Computed values

According to PW91, Ni2GeSi [P21/m] (at 2.5 GPa) has a density of states within about 0.2 eV of the Fermi level of 0.316 states/eV per atom.
At the PBEsol level, Ti2AlC MAX phase [No. 194] (at 3 GPa) shows a density of states within about 0.2 eV of the Fermi level of 0.334 states/eV per atom.
According to PBE, FeCoB2 [I-4m2] (-2.25% biaxial strain in the (001) plane) has a density of states within about 0.2 eV of the Fermi level of 0.531 states/eV per atom, a spin polarisation near the Fermi level of -43.86 %, a largest spin moment on one atom of 1.524 μB, an energy relative to the unstrained cell of 13.25 meV/atom and a mean in-plane stress, positive in tension of -11.87 GPa.
According to revPBE, RbBi2 [Fd-3m] (on the lattice of KBi2) (remark: doubtful) has a density of states within about 0.2 eV of the Fermi level of 0.649 states/eV per atom.
At the PBE level, TiWCo6 [No. 187] shows a density of states within about 0.2 eV of the Fermi level of 0.973 states/eV per atom.
According to PBE, Ta2Se5 [Cmmm] has a density of states within about 0.2 eV of the Fermi level of 0.601 states/eV per atom.
At the PBEsol level, Sc3FeC4 [Immm] shows a density of states within about 0.2 eV of the Fermi level of 0.372 states/eV per atom, a spin polarisation near the Fermi level of -5.36 % and a largest spin moment on one atom of 0.646 μB.
In experiments on Rh (fcc, Fm-3m) at ambient pressure, the melting point is 1964 °C. According to PBEsol, fcc rhodium metal (at 2.5 GPa) has a density of states within about 0.2 eV of the Fermi level of 1.240 states/eV per atom, a mean Fermi velocity of 6.322 10⁵ m/s and a melting point of 2292 K.